DFT results

α-cristobalite SiO2(101) with 4.9 single silanols per nm², band of the antisymmetric C-H stretch of CH3 bonded to N (the higher in wavenumber of 2 such; 5 modes per cell) at the reacting site after the step O-H* + HfCp(NMe2)3 → O-Hf(NMe2)3* + CpH, 1.6 nm² cell; DFT-PBEsol (remark: not checked against measurements; the product may have lower forms); absolute IR intensity A per cell (E-field perpendicular to the surface): 13 km/mol